Calculated properties

According to optB86b-vdW, a bilayer of GaSe-type GaInS2 (S-Ga-In-S from the bottom) on GaSe sliding from AbbA BaaB to AbbA CbbC stacking (sites lettered from the bottom, anions in capitals, strained to a common lattice) (remark: not checked against measurements; sensitive to the choice of valence shells) has an interlayer binding energy (in AbbA CbbC stacking) of 18.87 meV/Å², a sliding barrier (out of AbbA CbbC stacking) of 17.44 meV per unit cell, a sliding barrier per area (out of AbbA CbbC stacking) of 1.433 meV/Å², a sliding barrier (out of AbbA BaaB stacking) of 13.57 meV per unit cell and a peak interlayer shear stress (out of AbbA CbbC stacking) of 333 MPa.
At the rev-vdW-DF2 level, a parallel MoSi2N4 bilayer sliding from AbBcBbA BcCaCcB to AbBcBbA CaAbAaC stacking (at +4% biaxial strain, sites lettered from the bottom, anions in capitals) (remark: not checked against measurements; this method probably binds layers somewhat too strongly) shows an interlayer binding energy of 23.20 meV/Å², a sliding barrier of 15.87 meV per unit cell and a sliding barrier per area of 2.010 meV/Å².